{"formula": "gas-phase abstraction Rh(MeCp)(chd) + NH2 → Rh(cyclo[CH2CHCHCHCHCH])(MeCp) + NH3", "case": "chd: 1,3-cyclohexadiene", "xc": "ωB97X-D3(BJ)", "r(C–H) of the reacting bond in the first reactant [Å]": 1.11, "C–H Mayer bond order in the first reactant (reacting bond)": 0.94, "q_Hirshfeld(Rh) in the first reactant [e]": 0.33, "Hirshfeld partial charge on C at the reaction center of the first reactant [e]": -0.08}
{"formula": "fluorinated monoclinic HfO2 (-111) with 18.3 fluorine atoms per square nanometre, after 4.6 replacements per square nanometre of an O atom by 2 fluorine atoms", "case": "one impact of a neutral 50 eV Ar atom, impacting along the normal, with in-plane distances of 0.85 Å from F (2.1 Å below the surface top) and 1.61 Å from Hf (2.9 Å below the surface top), at 0 K", "xc": "r2SCAN molecular dynamics", "remark": "one trajectory, not a mean", "E_kin of the remaining atoms at the final time step (430 fs) [eV]": 12.82, "net potential energy gained by the end of the 430 fs simulation [eV]": 14.51, "energy transferred to the surrounding solid, modelled by damping, over the full 430 fs trajectory [eV]": 21.42}
{"formula": "wurtzite AlN", "sg": "P63mc", "case": "Ca on Al's site next to Ca on Al's site, charge -1, spin 1/2, about Cs symmetry, nucleus: Ca with 5 N at 2.17 to 2.81 Å, part of the defect, 2.27 Å from the atom with the most spin", "xc": "r2SCAN on HSE06 geometries", "eQV_zz/h for ⁴³Ca [MHz]": -3.72, "net unpaired spin inside the atomic Voronoi polyhedron [electrons]": 0.010}
{"formula": "beta-Ga2O3 (C2/m) containing 1.6×10²¹ lead atoms per cubic centimeter in place of 4.17% of its gallium atoms", "case": "r2SCAN cell dimensions of the dopant-free crystal, periodic neutral dopants on 6-coordinate sites with O ligands, local point group m, spin-orbit effects excluded", "xc": "TASK on r2SCAN geometries", "remark": "not checked against measurements; another form is close in energy, and other methods may prefer it", "calculated VBM-referenced mean energy of the in-gap impurity band (IB) for minority spin [eV]": 3.25, "calculated low-energy edge of the spin-minority impurity band (IB) in the forbidden gap, measured from the VB top [eV]": 2.92, "calculated highest energy of the dopant-induced gap band in the minority spin channel with respect to the VBM [eV]": 3.34, "minority-spin (↓) in-gap IB filling [%]": 0.0, "proportion of the impurity-induced minority-spin gap states residing on lead [%]": 40, "contribution from the neighbours of Pb to the impurity band in the band gap (minority spin) [%]": 48}
{"formula": "amorphous In-Zn oxide (In:Zn = 1:5)", "case": "O atom (bonded to 1 In and 3 Zn; 3.73 Å from the defect) at interstitial H (charge -1; as H on metal; nearest metals Zn at 1.7 Å, Zn at 1.7 Å, Zn at 1.9 Å, Zn at 3.1 Å and Zn at 3.2 Å)", "xc": "r2SCAN meta-GGA", "remark": "such values missed their lab check; a learned potential made the glass; usually not the lowest form at this charge; the sign means little, as η is near 1", "¹⁷O quadrupolar coupling constant C_Q [MHz]": 0.96, "asymmetry parameter η of the electric field gradient tensor": 1}
{"formula": "hydroxylated (101) face of α-cristobalite SiO2 with 4.9 OH nm⁻² present as single silanols", "case": "band of the rock of CH3 bonded to O (6 modes per cell) at the reacting site before the step O-Hf(OMe)3* → O-HfH(OMe)2* + H2C=O (earlier: Hf(OMe)4 monomer binds at O-H and loses OMe as MeOH), 1.6 nm² surface cell", "xc": "r2SCAN+rVV10", "remark": "such values missed their lab check in r2SCAN+rVV10", "ω_harm (lowest mode of the band) [cm-1]": 1172, "maximum harmonic wavenumber among the band's modes [cm-1]": 1185, "harmonic vibrational frequency for an electric field normal to the surface [cm-1]": 1184, "infrared absorption wavenumber (harmonic approx., in-plane field) [cm-1]": 1179}
{"formula": "reaction in which H2SO5 in water oxidizes the germanium–silicon bond of the SiGe model cluster GeH(SiH3)2-SiH3", "case": "concerted oxidation pathway, 3 extra explicit waters, 1 mol L⁻¹ pre-associated etchant", "xc": "ωB97M-V/SMD//B3LYP-D4", "remark": "this method missed its lab check", "electronic energy ΔE of the prereaction complex referenced to the free reactants [kJ/mol]": -19.4, "electronic energy of the product complex relative to the isolated reactants [kJ/mol]": -472.9}
{"formula": "BH2(ads) on F-precovered Ir(211) with an F areal density of 12.8 × 10^14 cm⁻²", "case": "supercell area of 1.09 nm²", "xc": "RPBE//rev-vdW-DF2", "remark": "the same calculation in rev-vdW-DF2 missed its lab check on clean surfaces; a bond is so stretched that an adsorbate may be little more than its pieces; the layer rearranges into a higher form than its reference, and a lower one may exist; an adsorbed state may be short-lived", "adsorption energy relative to that on the clean surface (positive = destabilized) [eV]": 1.05}
{"formula": "surface reaction Hf(NH3)I4_ads → Hf(NH3)I3_ads + I_ads on HfN(100), Hf/N termination", "xc": "harmonic transition-state theory on r2SCAN+rVV10//rev-vdW-DF2", "remark": "the same calculation in rev-vdW-DF2 missed its lab check on barriers", "log₁₀ of the forward rate constant k_f (s⁻¹) at 200 °C": 7.6, "log₁₀ of the forward rate constant k_f (s⁻¹) at 300 °C": 8.5, "log₁₀ of the forward rate constant k_f (s⁻¹) at 400 °C": 9.1, "log10 of the reverse reaction rate per site in s⁻¹ at unit coverages and 300 °C": 10.6}
{"formula": "β-Si3N4(0001) covered with NH2 (6.0 nm⁻²) and NH (6.0 nm⁻²)", "case": "band of the Si-C stretch of CH3 bonded to Si (the lower in wavenumber of 2 such; one mode per cell) at the reacting site after the step N-H* + SiMe2(NMe2)2 → N-SiMe(NMe2)2* + CH4, 1.5 nm² surface cell", "xc": "r2SCAN+rVV10", "remark": "the product may have lower forms", "avg. bond length (stretching bonds) [Å]": 1.871, "longitudinal Cartesian force constant between the bonded atoms [eV/Å²]": 14.3, "share of the assigned vibration in the band [%]": 29}
{"formula": "Ge(111), with one H on each top Ge atom", "case": "ordered monolayer of the alkyne C8H6 (Ge-H* + R-C≡CH → Ge-CH=CHR*, R = phenyl)", "xc": "rev-vdW-DF2", "remark": "this kind of calculation missed its lab check", "more stable of the coverages 3.61 and 4.81 by energy per molecule [molecules/nm²]": 3.61}
{"formula": "a-In–Ga–Zn–O with cation ratio In:Ga:Zn = 1:1:4", "case": "Ga atom (bonded to 4 O; 3.53 Å from the defect) at an O vacancy with one H 4.2 Å away (charge -1; as H on metal; the missing O was bonded to 1 In and 3 Zn; the metals nearest to the vacant site are Ga at 1.5 Å, In at 1.8 Å, Zn at 2.5 Å, Zn at 2.6 Å and Zn at 3.3 Å)", "xc": "r2SCAN meta-GGA", "remark": "such values missed their lab check; a learned potential made the glass; metals trap two of the electrons, and in HSE06 such forms are almost never as stable as charge +1", "quadrupole interaction constant C_Q of the ⁷¹Ga nucleus [MHz]": -13.0, "asymmetry parameter η of the electric field gradient tensor": 0.43}